Simulation summary

| Formula | Symmetry | Case | Theory | Remark | Surface energy [J/m2] |
|---|---|---|---|---|---|
| CaCu2Al2 | I4/mmm | (1 0 0) slab, 4.1 Å thick layer | LDA | doubtful: it includes the strain energy of another functional's geometry | 1.39 |
| LaSO | Cmce | (1 1 0) slab, 10.7 Å thick layer | r2SCAN+D4 | doubtful: it includes the strain energy of another functional's geometry | 1.09 |
| Pt2AuTe3 | P-3m1 | (0001) slab, 10.2 Å thick layer | r2SCAN+SOC | doubtful: it includes the strain energy of another functional's geometry | 0.24 |
| GaAl4N5 | I4/m | (1 1 0) slab, 18.3 Å thick layer | vdW-DF3-opt2 | doubtful: it includes the strain energy of another functional's geometry | 2.46 |